Simulation summary

- SnGeSi2O8 [Imm2]: HSE06@PBE calculated min. direct gap 4.524 eV
- SbPbAsO6 [P312]: PBEsol0 calculated min. direct gap 4.302 eV